[r2SCAN+rVV10] Se3 Ta1(10-1) slab [P2_1/m], terminated by Se over Se and Se: surface energy = 0.2 J m⁻²